At the PET-MAD-S 1.6 (machine-learned potential) level, Ta4W5Mo [P4/mmm] shows a B0 of 192 GPa.
At the DFT (PBEsol) level, tetragonal AlNi7 [I4/mmm, #139] shows a B0 of 217 GPa.
According to r2SCAN meta-GGA, orthorhombic Au6BiSb3Sn2 [Amm2, #38] has a B0 of 81 GPa.
According to MACE-MPA-0 (machine-learned potential), tetragonal AgCsO [I4/mmm, #139] has a B0 of 22 GPa.